| Compound | Space group | Case | Theory | Remark | Result |
|---|---|---|---|---|---|
| P in place of one Si atom in the top plane of the Si-terminated PtSi(011) surface | - | axes b < a < c | BEEF-vdW on rescaled rev-vdW-DF2 geometries | the same calculation in rev-vdW-DF2 missed its lab check on pure metals | P-on-Si defect formation energy E$_f$ (chemical potentials: gas-phase PH$_3$ − 3/2 H$_2$ for P, elemental solid for Si) -0.23 eV; ΔE$_{seg}$ (this site minus the equivalent site at 5.1 Å depth) -0.99 eV |
| B–O bond scission of BO* to B* + O* over the Al termination of RuAl(100) | - | - | r²SCAN+rVV10//rev-vdW-DF2 | not checked against measurements | reaction energy for separately adsorbed reactants and products 1.86 eV |
| Ga$_2$O$_3$ | C2/m, No. 12 | β-Ga2O3 type, a > c > b, monoclinic angle 104°, [010] tension, other stress components relaxed | r2SCAN | - | transverse strain ε$_⊥$ orthogonal to [100] and the load under an applied tensile strain of 1% 0.0 %; transverse strain ε$_⊥$ orthogonal to [100] and the load under an applied tensile strain of 2.5% 0.0 %; transverse strain ε$_⊥$ orthogonal to [100] and the load under an applied tensile strain of 5% 0.0 %; transverse strain ε$_⊥$ orthogonal to [100] and the load under an applied tensile strain of 7.5% -0.1 % |
| bare silicon (001) wafer surface, 2×1 reconstructed | - | reaction BH3(g) → BH2* + H* (dissociative adsorption) at neighbouring atoms of two dimers in one row (bare Ge and bare Ge), 2.36 nm² simulation cell | r²SCAN+rVV10 | not checked against measurements | adsorption energy prior to reaction, negative for binding -1.87 eV; energy of reaction, from isolated reactants to product -1.14 eV; energy change from the separated reactants to the product, at the best site located -2.10 eV |
| reaction Co(Cp)* + H* → Co* + CpH* on Si-terminated CoSi2(111) | - | - | optB88-vdW//rev-vdW-DF2 | the same calculation in rev-vdW-DF2 missed its lab check; the saddle is only one stage's, and another may be higher; DFT didn't follow the whole path | transition-state energy relative to the separately adsorbed reactants 1.79 eV |
| dried amorphous SiO2, with strained, exposed Si and 1.4 free OH per nm² | - | reaction O-H* + HfCl4 → O-HfCl3* + HCl (first ligand exchange), 1.45 nm² simulation cell | HSE06-D3(BJ)//r²SCAN+rVV10 | r2SCAN+rVV10 missed its lab check on barriers; a higher saddle may lie on the way; a lower path may exist; one patch of a glass that a learned potential made | forward reaction barrier from the adsorbed state 0.94 eV; ΔE‡ measured from the infinitely separated reactants -0.41 eV; reverse barrier from the adsorbed products 0.52 eV; overall activation energy, largest rise from any state to a later one, with desorption included 0.94 eV |
| 47° (1 $\bar{1}$ 0)/($\bar{1}$ $\bar{5}$ 2) asymmetric grain boundary in θ-CuAl$_2$ | - | - | PBEsol + Landauer transport | the same calculation in r2SCAN missed its lab check on pure metals' clean boundaries | ASR (area-specific resistance) 1.06 fΩ m²; ⟨R⟩ for electrons impinging from the (1 $\bar{1}$ 0) grain 48.5 %; ⟨R⟩ for electrons impinging from the ($\bar{1}$ $\bar{5}$ 2) grain 51.8 %; Landauer conductance per unit area 0.4722 ×10¹⁵ S/m² |
| amorphous Al$_2$O$_3$ surface with an OH density of 7.2 nm⁻² | - | reaction [C4H9O3P]H* + Hf(NMe2)4 → [C4H9O3P]Hf(NMe2)3* + HNMe2 (Hf(NMe2)4 = tetrakis(dimethylamido)hafnium) at a full inhibitor layer of butylphosphonic acid (bound by BuPO3H2 + OH* → PC4H10O3* + H2O; 5.4 per nm²), 1.11 nm² periodic slab model | rev-vdW-DF2//r²SCAN+rVV10 | not checked against measurements; one patch of a glass that a learned potential made; the reference layer relaxed to a lower form; the slab has a lower form; the top may be a constrained point on the way into the layer | transition-state level, with the zero of energy at the separated reactants 0.44 eV |